Computed values

## Mg₂InAsN₄ (space group No. 31)
r2SCAN meta-GGA results
donor level depth E_C − E_D (hydrogenic model): 39.0 meV
donor Bohr radius: 20.1 Å
static dielectric constant for point-charge screening: 9.2

## Zn₃TeS₂ (space group No. 9)
r2SCAN meta-GGA results
donor level depth E_C − E_D (hydrogenic model): 25.7 meV
donor Bohr radius: 29.0 Å
static dielectric constant for point-charge screening: 9.6

## NaSn3P3 (space group Pmc21)
r2SCAN meta-GGA results
donor level depth E_C − E_D (hydrogenic model): 36.6 meV
donor Bohr radius: 15.8 Å
static dielectric constant for point-charge screening: 12.4

## LiMgInSe₃ (space group No. 8)
r2SCAN+rVV10 results
donor level depth E_C − E_D (hydrogenic model): 58.8 meV
donor Bohr radius: 15.9 Å
static dielectric constant for point-charge screening: 7.8

## InSiS₃ (space group No. 162)
r2SCAN meta-GGA results
donor level depth E_C − E_D (hydrogenic model): 40.6 meV
donor Bohr radius: 18.3 Å
static dielectric constant for point-charge screening: 9.9

## Zn3Ta2O8 (space group C2/c)
r2SCAN meta-GGA results
donor level depth E_C − E_D (hydrogenic model): 88.4 meV
donor Bohr radius: 5.94 Å
static dielectric constant for point-charge screening: 13.6

## Mg2HgSe3 (space group Cc)
r2SCAN+rVV10 results
donor level depth E_C − E_D (hydrogenic model): 27.9 meV
donor Bohr radius: 26.0 Å
static dielectric constant for point-charge screening: 10.0

## CaFe2O4-type BaHo₂O₄
r2SCAN meta-GGA results
donor level depth E_C − E_D (hydrogenic model): 45.58 meV
donor Bohr radius: 8.8 Å
static dielectric constant for point-charge screening: 17.7

## γ-Ca₂GeO₄
r2SCAN meta-GGA results
donor level depth E_C − E_D (hydrogenic model): 148.2 meV
donor Bohr radius: 6.5 Å
static dielectric constant for point-charge screening: 7.8

## Mg₃InGaO₆ (space group No. 160)
r2SCAN meta-GGA results
donor level depth E_C − E_D (hydrogenic model): 79.5 meV
donor Bohr radius: 10.8 Å
static dielectric constant for point-charge screening: 8.4

## CsGaSe₂-mC16 (space group No. 15)
r2SCAN+rVV10 results
donor level depth E_C − E_D (hydrogenic model): 240.7 meV
donor Bohr radius: 4.4 Å
static dielectric constant for point-charge screening: 7.5

## Li2InAlTe4 (space group I-4)
r2SCAN+rVV10 results
donor level depth E_C − E_D (hydrogenic model): 107.8 meV
donor Bohr radius: 8.0 Å
static dielectric constant for point-charge screening: 8.4